## AlLaO₃ (R3̄, no. 148)
r²SCAN results
density: 5.70 g/cm³
energy above competing phases: 307 meV/atom
cohesive energy: 6.52 eV/atom
measured: AlLaO3 (pseudocubic perovskite, R-3c): density 6.51 g/cm³ (single crystal, 298 K)

## Cu₂KCl₄F (P1̄, no. 2)
r²SCAN results
density: 2.87 g/cm³
energy above competing phases: 14 meV/atom
cohesive energy: 3.18 eV/atom

## ErH₂Cl (P6/mmm, no. 191), spin polarisation off
r²SCAN+rVV10 results
density: 5.35 g/cm³

## Sr3WP4 (Pnma)
r²SCAN results
density: 4.53 g/cm³
energy above competing phases: 24 meV/atom
cohesive energy: 4.38 eV/atom

## Al₉Mn₃Y₂Ca₄ (P3̄m1, no. 164)
r²SCAN results
density: 3.34 g/cm³
energy above competing phases: 9 meV/atom
cohesive energy: 3.63 eV/atom
states at Fermi level: 0.41 per eV per atom

## Pt₄Li₃H₁₂ (Im3̄m, no. 229)
r²SCAN results
density: 8.02 g/cm³
cohesive energy: 3.22 eV/atom
states at Fermi level: 0.11 per eV per atom

## Ba2SnGeO6 (P-3m1)
r²SCAN results
density: 6.04 g/cm³
energy above competing phases: 165 meV/atom
cohesive energy: 5.14 eV/atom

## Mn2Ni2SiSb (I-42d)
r²SCAN results
density: 6.82 g/cm³
cohesive energy: 4.15 eV/atom
states at Fermi level: 0.382 per eV per atom

## Fe₂O₅P (I4₁md, no. 109)
r²SCAN+U results
density: 4.11 g/cm³
energy above competing phases: 3 meV/atom
measured: Fe2O5P (Pnma): density 4.18 g/cm³ (single crystal, direct density measurement)

## Ru3Pt3Ga (P63/m)
r²SCAN results
density: 15.84 g/cm³
energy above competing phases: 44 meV/atom
cohesive energy: 5.77 eV/atom
states at Fermi level: 0.53 per eV per atom

## Mn₃Y₂Se₃Br₆ (R3c, no. 161)
r²SCAN results
density: 3.85 g/cm³
energy above competing phases: 139 meV/atom
cohesive energy: 3.89 eV/atom

## LiSc2O2N (P-3m1)
r²SCAN+rVV10 results
density: 3.77 g/cm³
energy above competing phases: 35 meV/atom
cohesive energy: 6.34 eV/atom

## TiGaSbO₆ (Pbcn, no. 60)
r²SCAN+rVV10 results
density: 5.94 g/cm³
energy above competing phases: 10 meV/atom
cohesive energy: 5.46 eV/atom

## La2NiTcO6 (P21/c)
r²SCAN results
density: 7.10 g/cm³
energy above competing phases: -32 meV/atom
cohesive energy: 6.25 eV/atom

## covellite CuS
r²SCAN results
density: 4.74 g/cm³
energy above competing phases: 8 meV/atom
cohesive energy: 3.70 eV/atom
states at Fermi level: 0.28 per eV per atom
measured: density 4.682 g/cm³ (covellite, X-ray), cohesive energy 670.2 kJ/mol, or 3.473 eV per atom (298 K)

## BiCdLi (F4̄3m, no. 216)
r²SCAN+D4 results
density: 6.85 g/cm³
energy above competing phases: -39 meV/atom
states at Fermi level: 0.00 per eV per atom

## ScGeSeF₅ (Imma, no. 74)
r²SCAN+rVV10 results
density: 3.05 g/cm³
energy above competing phases: 135 meV/atom
cohesive energy: 4.82 eV/atom

## NiTcSi₂ (P2₁, no. 4)
r²SCAN results
density: 7.16 g/cm³
energy above competing phases: 75 meV/atom
cohesive energy: 5.54 eV/atom
states at Fermi level: 0.41 per eV per atom

## In₂Ca (P6₃/mmc, no. 194)
r²SCAN results
density: 5.52 g/cm³
energy above competing phases: -119 meV/atom
cohesive energy: 2.89 eV/atom
states at Fermi level: 0.12 per eV per atom

## AuLi₁₅ (P6̄m2, no. 187)
r²SCAN results
density: 1.64 g/cm³
energy above competing phases: 20 meV/atom
cohesive energy: 1.77 eV/atom
states at Fermi level: 0.39 per eV per atom

## CoLaC (P4₂/mmc, no. 131)
r²SCAN results
density: 6.61 g/cm³
energy above competing phases: 24 meV/atom
cohesive energy: 5.63 eV/atom
states at Fermi level: 0.27 per eV per atom

## Cu₂Ni₃W (Cm, no. 8)
r²SCAN results
density: 11.65 g/cm³
cohesive energy: 4.99 eV/atom
states at Fermi level: 0.431 per eV per atom

## Ti2WO6 (P21/m)
r²SCAN+U results
density: 5.20 g/cm³
energy above competing phases: 169 meV/atom

## FeLiSe₂ (Pna2₁, no. 33)
r²SCAN+rVV10 results
density: 4.02 g/cm³
energy above competing phases: 5 meV/atom
cohesive energy: 3.75 eV/atom